Calculated properties

According to DFT-PBEsol, Ga7NSb6 in R3m has a density of states N(E) averaged over approximately EF ± 0.4 eV of 0.142 states/eV per atom.